With GGA-PBEsol, we obtain for Co substituting for Rh in AgRhF4 (space group P21/c) (1 in 4) (remark: doubtful: the moment doesn't fit the electron count, so bands are partly filled on this k-mesh) a net spin magnetic moment per cell of 3.751 μB and a maximum site-projected spin moment of 2.794 μB.
Calculations on a neutral chlorine monovacancy (4-fold site) in Sr4OCl6 (space group P63mc) (44-atom supercell) with DFT-LDA (remark: doubtful: a missing or small moment may come from starting with too little spin, or none) yield a net spin magnetic moment per cell of 0.000 μB and a maximum site-projected spin moment of 0.000 μB.